Calculated properties

When a free-standing (-201) film of 6 cation layers cut from β (C2/m) Ga2O3 (indexed on a 12.2 × 3.0 × 5.8 Å cell, 2×1 cell, with 2 H2O taken up on each face per 45 Å² cell) is calculated with r²SCAN+rVV10 (remark: not checked against measurements), the energy relative to the bulk β (C2/m) phase and free H2O at 0 K is 29.8 meV per cation.